Simulation summary

Rb3K3TeS2Se3 (space group R3) was studied in DFT-r2SCAN, where its formation enthalpy equals -1.1 eV per atom.